Calculated properties

Calculations on a Zn atom (bonded to 5 O at 1.89 to 2.20 Å) in amorphous InGaZnO4 quenched at 270 K/ps (quenched structure 7, no defects) with LAK on r2SCAN geometries (remark: such values missed their lab check; a learned potential made the glass) yield a ⁶⁷Zn quadrupolar coupling constant C_Q of -6.6 MHz.